First-principles data

(10-1) Y4Ga2O surface (P2_1/m, no. 11) by r2SCAN meta-GGA => surface energy 0.98 J/m²
Sc4MgRh (F-43m), (311) surface by r2SCAN meta-GGA => surface energy 1.27 J/m²
(100) HgZn2Se3 surface (Imm2, no. 44) by r2SCAN meta-GGA => surface energy 0.32 J/m²
(210) mercury indium sulfide surface (Fd-3m, no. 227) by r2SCAN meta-GGA => surface energy 0.49 J/m²
HgPb26 (Fm-3m), (331) surface by r2SCAN meta-GGA => surface energy 0.34 J/m²
(110) double perovskite Ba2MnMoO6 surface by r2SCAN meta-GGA => surface energy 0.90 J/m²
(101) Co5Al6 surface (Immm, no. 71) by r2SCAN meta-GGA => surface energy 2.30 J/m²
(010) ScGeTe4 surface (Cmc2_1, no. 36) by r2SCAN+D4 => surface energy 0.16 J/m²
(10-12) HfTi2N surface (P6_3/mmc, no. 194) by r2SCAN meta-GGA => surface energy 2.08 J/m²
W31Ag (Fm-3m), (331) surface by r2SCAN meta-GGA => surface energy 3.59 J/m²
(100) B2AsP surface (I-42d, no. 122) by r2SCAN meta-GGA => surface energy 1.83 J/m²
(111) ScW2 surface (Fd-3m, no. 227) by r2SCAN meta-GGA => surface energy 2.60 J/m²